First-principles data

RPBE gives B2 TiNi in Pm-3m a net moment of 0.0 μB/atom. optB88-vdW predicts that orthorhombic MnNaF3 in Pnma, no. 62 (remark: in its own antiferromagnetic order) has a net moment of 0.0 μB/atom. HSE06 predicts that NbCo3 in P63mc has a net moment of 1.5 μB/atom. In experiments on NbCo3 (C15, Fd-3m), the saturation moment per atom is 0.128 μB. rev-vdW-DF2 gives orthorhombic NiSO4 in Cmcm, no. 63 (remark: in its own antiferromagnetic order) a net moment of 0.0 μB/atom. optB86b-vdW gives orthorhombic Cr7C3 a net moment of 0.0 μB/atom. PBE+D3 predicts that Fe2SiO4 in Pnma (remark: D3 may have made this false; in its own antiferromagnetic order) has a net moment of 0.0 μB/atom. r2SCAN+D4 gives dhcp La in P6_3/mmc, no. 194 a net moment of 0.0 μB/atom. vdW-DF2 gives crednerite MnCuO2 (remark: in its own antiferromagnetic order) a net moment of 0.0 μB/atom.